Simulation summary

Calculations on 1T-TiSe2 (P-3m1, no. 164) with r²SCAN0 yield a lattice constant a of 3.563 Å and a lattice constant c of 6.354 Å. Measurements on it find a = 3.54, c = 6.007 Å (hexagonal).